When a (110)-oriented film of Co₂GaAl (about 8 Å thick, with In for the outermost Al) is calculated with GGA-PBEsol, the work function is 4.67 eV.
When the (001) surface of YIn2N3 (space group Immm) (14.9 Å film) is calculated with GGA-PBE, the work function is 4.80 eV.
When a (10-10)-oriented film of AuSn (about 12 Å thick, with Cd for the outermost Sn) is calculated with r²SCAN+rVV10+SOC, the work function is 4.13 eV.
We ran GGA-PBE on WGeSi (010) (space group Cmcm) (4.0 Å film) and found that its work function is 4.34 eV.
We ran optB88-vdW on ZrGeSi (010) (space group Fdd2) (4.6 Å film) and found that its work function is 3.84 eV.
We ran r²SCAN on ZrGeTe (100) (space group P4/nmm) (9.6 Å film) and found that its work function is 4.40 eV.
When Nb₂AsP (010) (space group Imm2) (5.2 Å film) is calculated with GGA-PBE, the work function is 4.39 eV.
We ran LDA on a free-standing 2D crystal of InGaSe₃ (space group R3m) (3 layers) (remark: doubtful) and found that its work function is 6.25 eV.